Calculated properties

According to DFT-r2SCAN, tungsten in an interstitial position (Wᵢ) in NiSi₂ (space group #225) (remark: the real crystal may never be dilute in its defects) has a relaxation volume in a 192-site supercell of 15.1 Å3, a separation between the defect atom and its nearest Si neighbour of 2.49 Å and a Bader charge on the W point-defect atom of 0.13 e.
According to r²SCAN+rVV10, one gold atom on free-standing monolayer 1H-MoS₂ with a vacancy of one molybdenum and all its six sulfur neighbours (adatom at its binding site) has a Q_B(Au) of -0.79 e, an Au magnetic moment (Hirshfeld) of 0.06 Bohr magnetons, a net spin moment of 1 Bohr magnetons and a shortest Au–Mo interatomic distance of 2.94 Å.